Bi$_{2}$Te$_{2}$S (space group R3m, no. 160) was studied in DFT-LDA (remark: without LO-TO splitting), where its highest phonon wavenumber at q = 0 (without LO–TO splitting) equals 199 cm-1.
Ba$_{3}$LaPb$_{2}$ (space group Immm, no. 71) was studied in DFT (PBE), where its average volume per atom equals 43.7 Å³/atom.